Calculated properties

Task: estimate the r²SCAN+U result for NaNiF3 (space group Pnma).
Answer: density 4.08 g/cm³ and energy above competing phases -33 meV/atom

Task: estimate the HSE06 result for NaAg$_3$Bi$_2$O$_6$ (space group C2, no. 5).
Answer: formation energy -0.73 eV/atom

Q: What does DD-r²SCANH with spin-orbit coupling give for SmSI-type hafnium nitride chloride?
A: The theoretical band gap is 3.84 eV.
As measured, it has a band gap of 3.5 eV (β, indirect, approximate).

Q: What does r²SCAN+rVV10 give for Co4Mn5S8Cl2 (space group Pmm2) (remark: the magnetic order is undecided)?
A: The magnetic moment is 0.26 μB/atom.

Task: estimate the r²SCAN+rVV10 result for Sr2SnTe3 (space group P-3m1).
Answer: density 5.27 g/cm³, energy above competing phases 42 meV/atom and cohesive energy 3.89 eV/atom

Task: estimate the r²SCAN result for ScNi$_3$N (space group Pm$\bar{3}$m, no. 221).
Answer: formation energy -0.32 eV/atom

Task: estimate the r²SCAN+U, with Eu²⁺ and U = 5 eV result for Li4CaEuPb2 (space group P4/mmm) (U: 5, valence: 2).
Answer: band gap with the 4f electrons by r2SCAN+U 0.00 eV

Q: What does r²SCAN+rVV10 give for WSeBr$_4$ (space group P$\bar{1}$, no. 2)?
A: The formation energy is -0.51 eV/atom.